With r2SCAN, we obtain for Rb2GaF5 (P4/mmm, no. 123) an average net Bader charge per Rb atom of 0.92 e, an average net Bader charge per Ga atom of 2.18 e and an average net Bader charge per F atom of -0.80 e.
With r2SCAN, we obtain for Cu2HfSeS2 (C2/m) an average net Bader charge per Cu atom of 0.42 e, an average net Bader charge per Hf atom of 2.09 e, an average net Bader charge per Se atom of -0.90 e and an average net Bader charge per S atom of -1.02 e.